Calculated properties

SnCuAg₂ [No. 11], (100) face, 4.9 Å film
functional: DFT (PBEsol)
remark: doubtful
N(E) within ~0.2 eV of EF: 0.377 states/eV per atom

NbS [No. 187], (112̄0) face, 9.8 Å film
functional: MS2
N(E) within ~0.2 eV of EF: 0.686 states/eV per atom

ordered Mg₀.₅Cd₀.₅Ag [No. 225], (110) face, 4.7 Å film
functional: DFT (PBEsol)
remark: doubtful
N(E) within ~0.2 eV of EF: 0.484 states/eV per atom

ZnCuAsBr [No. 160], nanosheet, 1 layer
functional: DFT-LDA
N(E) within ~0.2 eV of EF: 0.249 states/eV per atom

CoMnS₂ [No. 164], (101̄0) face, 11.3 Å film
functional: DFT (PBEsol)
N(E) within ~0.2 eV of EF: 0.629 states/eV per atom
spin polarization around the Fermi energy: 18.39 %
maximum atom-resolved spin moment: 2.510 μB

FeB-type TiSi, (001) face, 7.4 Å film
functional: DFT-LDA
N(E) within ~0.2 eV of EF: 1.026 states/eV per atom

Co₂NiSi₆ [No. 164], (112̄0) face, 7.5 Å film
functional: BLYP
N(E) within ~0.2 eV of EF: 0.544 states/eV per atom

B1 ScN, (110) face, 11.1 Å film
functional: DFT-LDA
N(E) within ~0.2 eV of EF: 0.072 states/eV per atom

Ru₃NbTa₂ [No. 123]
functional: PW91
N(E) within ~0.2 eV of EF: 0.745 states/eV per atom

Zr3TiN2 [Amm2], (010) surface, 3.8 Å film
functional: DFT (PBE)
N(E) within ~0.2 eV of EF: 0.912 states/eV per atom

PtCoGeSi [No. 4], (001) face, 5.5 Å film
functional: DFT (PBE)
N(E) within ~0.2 eV of EF: 0.586 states/eV per atom

ZnNiLa [No. 189]
functional: DFT-LDA
N(E) within ~0.2 eV of EF: 0.692 states/eV per atom

6R-TaS₂, nanosheet, 3 layers
functional: PBE+D3(BJ)
N(E) within ~0.2 eV of EF: 0.611 states/eV per atom

body-centered cubic Mo
functional: LDA (VWN)
N(E) within ~0.2 eV of EF: 0.642 states/eV per atom
mean Fermi velocity ⟨vF⟩: 7.802 10⁵ m/s

ordered Sn₀.₅Ge₀.₅ [No. 51]
functional: PBE+D3(BJ)
remark: doubtful
N(E) within ~0.2 eV of EF: 0.096 states/eV per atom

hexagonal SnTi₃, (0001) face, 4.7 Å film
functional: PW91
N(E) within ~0.2 eV of EF: 1.988 states/eV per atom

rock-salt TaC [Fm-3m], (110) surface, 7.9 Å film
functional: DFT (PBE)
N(E) within ~0.2 eV of EF: 0.439 states/eV per atom

In₄Au [No. 68], (110) face, 5.6 Å film
functional: DFT (r2SCAN)
remark: doubtful
N(E) within ~0.2 eV of EF: 0.469 states/eV per atom

Pd2AgSn2 [P3m1], (11-20) surface, 4.4 Å film
functional: DFT (PBEsol)
remark: doubtful
N(E) within ~0.2 eV of EF: 0.482 states/eV per atom

MnP-type PdSi [Pnma], (010) surface, 3.5 Å film
functional: DFT (PBE)
N(E) within ~0.2 eV of EF: 0.525 states/eV per atom

ZrAl [No. 187], (112̄0) face, 6.1 Å film
functional: optB86b-vdW
N(E) within ~0.2 eV of EF: 0.709 states/eV per atom

NiPtMnFe₃ [No. 99], (110) face, 5.4 Å film
functional: DFT (PBEsol)
N(E) within ~0.2 eV of EF: 1.184 states/eV per atom
spin polarization around the Fermi energy: -46.64 %
maximum atom-resolved spin moment: 3.673 μB

Ni₂AsI, film with its surfaces parallel to the (112̄0) planes, about 8 Å thick (on the ordered crystal's own axes)
functional: DFT (PBE)
N(E) within ~0.2 eV of EF: 0.626 states/eV per atom

Sn₃H, nanosheet
functional: DFT (PBEsol)
N(E) within ~0.2 eV of EF: 0.028 states/eV per atom